{"compound": "LiThBiTe", "space_group": "P-3m1", "system": "neutral tellurium vacancy", "method": "r²SCAN+D4", "vacancy-induced Δμ_tot [μ_B]": 0.00}
{"compound": "KCuZrSeS2", "space_group": "Cmcm", "method": "DFT (r2SCAN)", "density [g/cm³]": 4.06, "cohesive energy (E_coh) [eV atom⁻¹]": 4.57}
{"compound": "Ca5In2Sb6", "space_group": "Pbam", "observed": "band gap = 0.64 eV (orthorhombic)", "method": "hybrid DFT (HSE06)", "calculated band gap [eV]": 0.63}
{"compound": "HgGaS2Cl", "space_group": "Cmc2_1", "method": "r²SCAN+rVV10", "density [g/cm³]": 5.17, "energy relative to the most stable decomposition products [meV/atom]": 21, "cohesive energy (E_coh) [eV atom⁻¹]": 2.97}
{"compound": "InAsO4", "space_group": "Pbcn", "method": "r²SCAN+rVV10", "energy separation to the next conduction band at the CBM [eV]": 2.18, "minimum energy spacing between the highest and second-highest valence bands near the band edge [eV]": 0.00, "hole effective mass in the lightest direction [m₀]": 3.36, "largest principal effective mass of holes [m₀]": 8.23, "splitting between the spin-up and spin-down valence band maxima [eV]": 0.00, "energy separation between the highest and second-highest valence bands at the VBM k-point [eV]": 0.22}
{"compound": "Nb (niobium metal)", "space_group": "Im-3m", "observed": "mean surface energy = 2.1 J/m² (high temperature, near melting point)", "method": "DFT (r2SCAN)", "elongation of the equilibrium crystal shape": 1, "Wulff shape flatness": 1, "fractional area of the dominant set of symmetry-equivalent faces on the Wulff polyhedron [%]": 54, "surface energy weighted by Wulff facet area fractions [J/m²]": 2.30, "energy of formation of a 5 nm nanocrystal [eV atom⁻¹]": 0.322, "particle sphericity from the Wulff construction": 0.96}
{"compound": "Cd2CoTeO6", "space_group": "P2_1/c", "method": "hybrid DFT (HSE06)", "calculated band gap [eV]": 2.16}
{"compound": "Y3Pt", "space_group": "Pnma", "method": "DFT (r2SCAN)", "V/N [Å3/atom]": 28.0}
{"compound": "AlCr2O6", "space_group": "P42/mnm", "method": "DFT (r2SCAN)", "density [g/cm³]": 4.56, "energy relative to the most stable decomposition products [meV/atom]": 73, "cohesive energy (E_coh) [eV atom⁻¹]": 5.39, "D(E_F) [per eV per atom]": 0.28}
{"compound": "Rh20As3P8", "space_group": "P4/mmm", "method": "DFT (r2SCAN)", "total magnetic moment per atom [μB/atom]": 0.00}
{"compound": "Ba7Nb28O43", "space_group": "P2/m", "system": "neutral oxygen vacancy", "method": "DFT (r2SCAN)", "vacancy-induced Δμ_tot [μ_B]": 0.00}
{"compound": "(010)-oriented HfPo4Te surface", "space_group": "Cmcm", "system": "slab: large", "method": "RPBE", "*OH adsorption energy ΔE from RPBE [eV]": 0.96, "*OOH adsorption energy ΔE from RPBE [eV]": 4.67, "difference in adsorption energies ΔΔE_ads(OH − OOH) at the RPBE level [eV]": -3.71}